Compound	Symmetry	Case	Theory	Remark	Formation energy E_f [eV]
Ti2Pd2InSb	Fdd2	neutral Pd-on-In antisite, 24-atom cell, from the pure elements	GGA-PBEsol	-	1.74
In3N2P	P3m1	neutral In vacancy (site 6 of 6), 36-atom cell, from the pure elements	r²SCAN	-	5.03
trigonal Hf3ZrSe3Te5	P3m1, #156	neutral Hf_i, 48 atoms per supercell, pure elements as reference	PET-OMAD-S (machine-learned potential)	doubtful: it includes the strain energy of another functional's geometry	-0.49
tetragonal MgPd5Te	P4/mmm, #123	neutral V_Mg, 28 atoms per supercell, pure elements as reference	mBEEF	doubtful: it includes the strain energy of another functional's geometry	3.60
trigonal LiRuF6	P312, #149	neutral H_i, 24 atoms per supercell, pure elements as reference	MS-B86bl	doubtful: it includes the strain energy of another functional's geometry	-0.29
CoSi4	P3121	neutral Co vacancy, 30-atom cell, Si-rich	optPBE-vdW	-	2.67
trigonal Y2ZnGa3	P3m1, #156	neutral V_Y (site 1 of 2), 24 atoms per supercell, pure elements as reference	PET-OMat-S (machine-learned potential)	-	2.19
Mg6ZnAl	C2/m	neutral Mg-on-Al antisite, 32-atom cell, from the pure elements	SCAN	doubtful: it includes the strain energy of another functional's geometry	0.07
orthorhombic Pb5S2Se3	Immm, #71	neutral V_Pb (next to 2 S and 4 Se), 30 atoms per supercell, pure elements as reference	r2SCAN+rVV10	-	2.55
tetragonal LaAgSb2	P4/nmm, #129	neutral B_i, 32 atoms per supercell, pure elements as reference	rev-vdW-DF2	doubtful: it includes the strain energy of another functional's geometry	2.88
cubic Cs2TaBr6	Fm-3m, #225	neutral O_i, 36 atoms per supercell, pure elements as reference	GGA-PBEsol	-	-2.54
tetragonal Mg5Rh4In	P4/mmm, #123	neutral V_Mg (site 1 of 3), 40 atoms per supercell, pure elements as reference	GGA-PBEsol	-	3.60
tetragonal Zr2Pd2Cu2GaAl	P-4m2, #115	neutral Ga_Al, 32 atoms per supercell, pure elements as reference	HSE	doubtful: it includes the strain energy of another functional's geometry	0.19
tetragonal Hf2ZrAgN	P4/mmm, #123	neutral Hf_Zr, 30 atoms per supercell, pure elements as reference	GGA-PBEsol	-	0.09
trigonal SrZnBiH	P3m1, #156	neutral V_Sr, 36 atoms per supercell, pure elements as reference	r²SCAN	doubtful	4.24
Cd3SeTe2	P2	neutral Te vacancy (site 3 of 3), 24-atom cell, from the pure elements	r2SCAN+rVV10	doubtful: it includes the strain energy of another functional's geometry	2.80